Computed values

According to PBEsol, SnGeSiN4 (P21/m) has an average electron effective mass of 0.28 m_0.